the HCl adsorbate on the Ni/Si-terminated NiSi(111) facet was studied in r2SCAN+rVV10//rev-vdW-DF2 (remark: the same calculation in rev-vdW-DF2 missed its lab check on binding energies), where its Gibbs free energy change on adsorption (harmonic) at 200 °C and 10 Pa equals 0.68 eV, its Gibbs free energy change on adsorption (harmonic) at 300 °C and 10 Pa equals 0.87 eV and its Gibbs free energy change on adsorption (harmonic) at 400 °C and 10 Pa equals 1.06 eV.
CH3C(CH2)CH3 on W(110) was studied in rev-vdW-DF2 (remark: this method missed its lab check on binding energies), where its Gibbs free energy change on adsorption (harmonic) at 200 °C and 10 Pa equals -0.43 eV, its Gibbs free energy change on adsorption (harmonic) at 300 °C and 10 Pa equals -0.15 eV and its Gibbs free energy change on adsorption (harmonic) at 400 °C and 10 Pa equals 0.12 eV.
Within optB88-vdW//rev-vdW-DF2, HCl on Mo(110) (remark: the same calculation in rev-vdW-DF2 missed its lab check on binding energies; some starts fell apart, so it may be short-lived) is found to have a Gibbs free energy change on adsorption (harmonic) at 200 °C and 10 Pa of 0.59 eV, a Gibbs free energy change on adsorption (harmonic) at 300 °C and 10 Pa of 0.78 eV and a Gibbs free energy change on adsorption (harmonic) at 400 °C and 10 Pa of 0.97 eV.
adsorbed AlI on the Al-terminated γ-TiAl(110) surface was studied in RPBE//rev-vdW-DF2 (remark: the same calculation in rev-vdW-DF2 missed its lab check on binding energies), where its Gibbs free energy change on adsorption (harmonic) at 200 °C and 10 Pa equals -0.88 eV, its Gibbs free energy change on adsorption (harmonic) at 300 °C and 10 Pa equals -0.64 eV and its Gibbs free energy change on adsorption (harmonic) at 400 °C and 10 Pa equals -0.39 eV.
Within optB88-vdW//rev-vdW-DF2, BH2Cl on Cu(111) (remark: the same calculation in rev-vdW-DF2 missed its lab check on binding energies) is found to have a Gibbs free energy change on adsorption (harmonic) at 200 °C and 10 Pa of 0.31 eV, a Gibbs free energy change on adsorption (harmonic) at 300 °C and 10 Pa of 0.55 eV and a Gibbs free energy change on adsorption (harmonic) at 400 °C and 10 Pa of 0.80 eV.
CuI on Al-terminated θ-CuAl2(001) was studied in r2SCAN+rVV10//rev-vdW-DF2 (remark: the same calculation in rev-vdW-DF2 missed its lab check on binding energies), where its Gibbs free energy change on adsorption (harmonic) at 200 °C and 10 Pa equals -2.30 eV, its Gibbs free energy change on adsorption (harmonic) at 300 °C and 10 Pa equals -2.05 eV and its Gibbs free energy change on adsorption (harmonic) at 400 °C and 10 Pa equals -1.81 eV.
Ni(CH2CHCH2)Cp adsorbed on Ni(111) was studied in rev-vdW-DF2 (remark: this method missed its lab check on binding energies), where its Gibbs free energy change on adsorption (harmonic) at 200 °C and 10 Pa equals 0.16 eV, its Gibbs free energy change on adsorption (harmonic) at 300 °C and 10 Pa equals 0.42 eV and its Gibbs free energy change on adsorption (harmonic) at 400 °C and 10 Pa equals 0.67 eV.
SiHCl3 on tetragonal WSi2(112) with Si termination was studied in optB88-vdW//rev-vdW-DF2 (remark: the same calculation in rev-vdW-DF2 missed its lab check on binding energies), where its Gibbs free energy change on adsorption (harmonic) at 200 °C and 10 Pa equals 0.69 eV, its Gibbs free energy change on adsorption (harmonic) at 300 °C and 10 Pa equals 0.92 eV and its Gibbs free energy change on adsorption (harmonic) at 400 °C and 10 Pa equals 1.15 eV.
Within rev-vdW-DF2, CH3CN adsorbed on Ir(111) (remark: this method missed its lab check on binding energies) is found to have a Gibbs free energy change on adsorption (harmonic) at 200 °C and 10 Pa of -0.07 eV, a Gibbs free energy change on adsorption (harmonic) at 300 °C and 10 Pa of 0.19 eV and a Gibbs free energy change on adsorption (harmonic) at 400 °C and 10 Pa of 0.44 eV.
SiF2 on Ru(0001) was studied in rev-vdW-DF2 (remark: this method missed its lab check on binding energies), where its Gibbs free energy change on adsorption (harmonic) at 200 °C and 10 Pa equals -1.49 eV, its Gibbs free energy change on adsorption (harmonic) at 300 °C and 10 Pa equals -1.24 eV and its Gibbs free energy change on adsorption (harmonic) at 400 °C and 10 Pa equals -0.99 eV.
Within r2SCAN+rVV10//rev-vdW-DF2, cyclo[CH2CH2CH2CH2CH2] adsorbed on Ru/Si-terminated CsCl-type RuSi(110) (remark: the same calculation in rev-vdW-DF2 missed its lab check on binding energies) is found to have a Gibbs free energy change on adsorption (harmonic) at 200 °C and 10 Pa of 0.52 eV, a Gibbs free energy change on adsorption (harmonic) at 300 °C and 10 Pa of 0.77 eV and a Gibbs free energy change on adsorption (harmonic) at 400 °C and 10 Pa of 1.01 eV.
Hhfac adsorbed on Rh(211) (Hhfac: hexafluoroacetylacetone (enol)) was studied in rev-vdW-DF2 (remark: this method missed its lab check on binding energies), where its Gibbs free energy change on adsorption (harmonic) at 200 °C and 10 Pa equals -0.71 eV, its Gibbs free energy change on adsorption (harmonic) at 300 °C and 10 Pa equals -0.40 eV and its Gibbs free energy change on adsorption (harmonic) at 400 °C and 10 Pa equals -0.10 eV.
CH2CHNCH2 adsorbed on Si-terminated NiSi2(111) was studied in r2SCAN+rVV10//rev-vdW-DF2 (remark: the same calculation in rev-vdW-DF2 missed its lab check on binding energies), where its Gibbs free energy change on adsorption (harmonic) at 200 °C and 10 Pa equals -0.83 eV, its Gibbs free energy change on adsorption (harmonic) at 300 °C and 10 Pa equals -0.54 eV and its Gibbs free energy change on adsorption (harmonic) at 400 °C and 10 Pa equals -0.25 eV.
Within optB88-vdW//rev-vdW-DF2, CH3CCH bound to the silicon-terminated (10-11) face of hexagonal-phase MoSi2 (remark: the same calculation in rev-vdW-DF2 missed its lab check on binding energies) is found to have a Gibbs free energy change on adsorption (harmonic) at 200 °C and 10 Pa of -1.18 eV, a Gibbs free energy change on adsorption (harmonic) at 300 °C and 10 Pa of -0.90 eV and a Gibbs free energy change on adsorption (harmonic) at 400 °C and 10 Pa of -0.62 eV.
Within optB88-vdW//rev-vdW-DF2, Al3Sc(111) slab with Al/Sc termination carrying adsorbed Al(CH3CH(CH2)CH3)Cl2 (remark: the same calculation in rev-vdW-DF2 missed its lab check on binding energies) is found to have a Gibbs free energy change on adsorption (harmonic) at 200 °C and 10 Pa of -0.60 eV, a Gibbs free energy change on adsorption (harmonic) at 300 °C and 10 Pa of -0.32 eV and a Gibbs free energy change on adsorption (harmonic) at 400 °C and 10 Pa of -0.05 eV.
Within r2SCAN+rVV10//rev-vdW-DF2, CH3NCCH2 adsorbed on Si-terminated MnP-type RhSi(011) (axes b < a < c) (remark: the same calculation in rev-vdW-DF2 missed its lab check on binding energies) is found to have a Gibbs free energy change on adsorption (harmonic) at 200 °C and 10 Pa of -1.07 eV, a Gibbs free energy change on adsorption (harmonic) at 300 °C and 10 Pa of -0.77 eV and a Gibbs free energy change on adsorption (harmonic) at 400 °C and 10 Pa of -0.48 eV.
the H2O adsorbate on the N/Ti-terminated TiN(100) facet was studied in r2SCAN+rVV10//rev-vdW-DF2 (remark: the same calculation in rev-vdW-DF2 missed its lab check on binding energies), where its Gibbs free energy change on adsorption (harmonic) at 200 °C and 10 Pa equals 0.39 eV, its Gibbs free energy change on adsorption (harmonic) at 300 °C and 10 Pa equals 0.60 eV and its Gibbs free energy change on adsorption (harmonic) at 400 °C and 10 Pa equals 0.81 eV.
CH3I adsorbed on Al-terminated Al3Ti(110) was studied in r2SCAN+rVV10//rev-vdW-DF2 (remark: the same calculation in rev-vdW-DF2 missed its lab check on binding energies), where its Gibbs free energy change on adsorption (harmonic) at 200 °C and 10 Pa equals 0.64 eV, its Gibbs free energy change on adsorption (harmonic) at 300 °C and 10 Pa equals 0.85 eV and its Gibbs free energy change on adsorption (harmonic) at 400 °C and 10 Pa equals 1.06 eV.
SiBr2(ads) on NbSi2(10-12) with Si termination was studied in r2SCAN+rVV10//rev-vdW-DF2 (remark: the same calculation in rev-vdW-DF2 missed its lab check on binding energies), where its Gibbs free energy change on adsorption (harmonic) at 200 °C and 10 Pa equals -1.05 eV, its Gibbs free energy change on adsorption (harmonic) at 300 °C and 10 Pa equals -0.79 eV and its Gibbs free energy change on adsorption (harmonic) at 400 °C and 10 Pa equals -0.53 eV.
Within r2SCAN+rVV10//rev-vdW-DF2, CH3C(O)CHCCH2 on (010)-oriented ScSi with a mixed Sc/Si terminating layer (crystal axes chosen so that c < a < b) (remark: the same calculation in rev-vdW-DF2 missed its lab check on binding energies; the program warned about an electronic state) is found to have a Gibbs free energy change on adsorption (harmonic) at 200 °C and 10 Pa of -2.47 eV, a Gibbs free energy change on adsorption (harmonic) at 300 °C and 10 Pa of -2.16 eV and a Gibbs free energy change on adsorption (harmonic) at 400 °C and 10 Pa of -1.86 eV.
the Al(C2H5)2(acac) fragment on mixed-terminated (Al/Ni) NiAl(110) (acac: acetylacetonate) was studied in r2SCAN+rVV10//rev-vdW-DF2 (remark: the same calculation in rev-vdW-DF2 missed its lab check on binding energies), where its Gibbs free energy change on adsorption (harmonic) at 200 °C and 10 Pa equals 0.28 eV, its Gibbs free energy change on adsorption (harmonic) at 300 °C and 10 Pa equals 0.63 eV and its Gibbs free energy change on adsorption (harmonic) at 400 °C and 10 Pa equals 0.97 eV.
Within optB88-vdW//rev-vdW-DF2, the SiCl2F2 adsorbate on a Si/Ti-terminated (131) slab of C54-type TiSi2 (bulk axes a < b < c) (remark: the same calculation in rev-vdW-DF2 missed its lab check on binding energies) is found to have a Gibbs free energy change on adsorption (harmonic) at 200 °C and 10 Pa of 0.46 eV, a Gibbs free energy change on adsorption (harmonic) at 300 °C and 10 Pa of 0.71 eV and a Gibbs free energy change on adsorption (harmonic) at 400 °C and 10 Pa of 0.95 eV.
MoOCl4(ads) on Mo3Si(110) with Si termination was studied in optB88-vdW//rev-vdW-DF2 (remark: the same calculation in rev-vdW-DF2 missed its lab check on binding energies), where its Gibbs free energy change on adsorption (harmonic) at 200 °C and 10 Pa equals -2.07 eV, its Gibbs free energy change on adsorption (harmonic) at 300 °C and 10 Pa equals -1.78 eV and its Gibbs free energy change on adsorption (harmonic) at 400 °C and 10 Pa equals -1.50 eV.
Within rev-vdW-DF2, CH2NH adsorbed on Si-terminated ZrSi2(021) (axes c < a < b) (remark: this method missed its lab check on binding energies) is found to have a Gibbs free energy change on adsorption (harmonic) at 200 °C and 10 Pa of -0.58 eV, a Gibbs free energy change on adsorption (harmonic) at 300 °C and 10 Pa of -0.30 eV and a Gibbs free energy change on adsorption (harmonic) at 400 °C and 10 Pa of -0.03 eV.
Within r2SCAN+rVV10//rev-vdW-DF2, the CH3CH(CH3)CH3 adsorbate on the Al/Ir-terminated IrAl(110) facet (remark: the same calculation in rev-vdW-DF2 missed its lab check on binding energies) is found to have a Gibbs free energy change on adsorption (harmonic) at 200 °C and 10 Pa of 0.52 eV, a Gibbs free energy change on adsorption (harmonic) at 300 °C and 10 Pa of 0.75 eV and a Gibbs free energy change on adsorption (harmonic) at 400 °C and 10 Pa of 0.97 eV.
SiI3OH(ads) on Mo5Si3(110) with Si termination was studied in optB88-vdW//rev-vdW-DF2 (remark: the same calculation in rev-vdW-DF2 missed its lab check on binding energies), where its Gibbs free energy change on adsorption (harmonic) at 200 °C and 10 Pa equals 0.36 eV, its Gibbs free energy change on adsorption (harmonic) at 300 °C and 10 Pa equals 0.65 eV and its Gibbs free energy change on adsorption (harmonic) at 400 °C and 10 Pa equals 0.93 eV.
MoOBr adsorbed on Mo/N-terminated β-Mo2N(001) was studied in RPBE//rev-vdW-DF2 (remark: the same calculation in rev-vdW-DF2 missed its lab check on binding energies), where its Gibbs free energy change on adsorption (harmonic) at 200 °C and 10 Pa equals -2.95 eV, its Gibbs free energy change on adsorption (harmonic) at 300 °C and 10 Pa equals -2.64 eV and its Gibbs free energy change on adsorption (harmonic) at 400 °C and 10 Pa equals -2.34 eV.
Within rev-vdW-DF2, the CH2NH adsorbate on the Si/Ti-terminated Ti5Si3(0001) facet (remark: this method missed its lab check on binding energies; the program warned about an electronic state) is found to have a Gibbs free energy change on adsorption (harmonic) at 200 °C and 10 Pa of -1.52 eV, a Gibbs free energy change on adsorption (harmonic) at 300 °C and 10 Pa of -1.25 eV and a Gibbs free energy change on adsorption (harmonic) at 400 °C and 10 Pa of -0.98 eV.
Within rev-vdW-DF2, CH3F(ads) on CoSi2(111) with Si termination (remark: this method missed its lab check on binding energies) is found to have a Gibbs free energy change on adsorption (harmonic) at 200 °C and 10 Pa of 0.77 eV, a Gibbs free energy change on adsorption (harmonic) at 300 °C and 10 Pa of 0.95 eV and a Gibbs free energy change on adsorption (harmonic) at 400 °C and 10 Pa of 1.14 eV.
NH3 adsorbed on Al/Rh-terminated RhAl(110) was studied in optB88-vdW//rev-vdW-DF2 (remark: the same calculation in rev-vdW-DF2 missed its lab check on binding energies), where its Gibbs free energy change on adsorption (harmonic) at 200 °C and 10 Pa equals 0.28 eV, its Gibbs free energy change on adsorption (harmonic) at 300 °C and 10 Pa equals 0.49 eV and its Gibbs free energy change on adsorption (harmonic) at 400 °C and 10 Pa equals 0.71 eV.
Within r2SCAN+rVV10//rev-vdW-DF2, SiCl2I2 on Ni-terminated δ-Ni2Si(100), indexed with b < a < c (remark: the same calculation in rev-vdW-DF2 missed its lab check on binding energies; some starts fell apart, so it may be short-lived) is found to have a Gibbs free energy change on adsorption (harmonic) at 200 °C and 10 Pa of -0.51 eV, a Gibbs free energy change on adsorption (harmonic) at 300 °C and 10 Pa of -0.24 eV and a Gibbs free energy change on adsorption (harmonic) at 400 °C and 10 Pa of 0.03 eV.
CH2CCHCCH adsorbed on Al-terminated RuAl(100) was studied in RPBE//rev-vdW-DF2 (remark: the same calculation in rev-vdW-DF2 missed its lab check on binding energies), where its Gibbs free energy change on adsorption (harmonic) at 200 °C and 10 Pa equals -0.24 eV, its Gibbs free energy change on adsorption (harmonic) at 300 °C and 10 Pa equals 0.09 eV and its Gibbs free energy change on adsorption (harmonic) at 400 °C and 10 Pa equals 0.41 eV.